MgCl2(10-14), top Mg atom (originally bonded to 5 Cl) carrying 2 NH3, 1.56 nm² cell by r2SCAN+rVV10 (remark: a state may be metastable) -> atomic charge of Mg from Bader analysis 1.74 e, net Bader charge of all ligands 0.00 e, outward displacement of the Mg atom 0.30 Å, bond length from the Mg atom to its nearest bonded surface atom 2.46 Å, N<sub>b</sub>(Mg–surface), remaining 4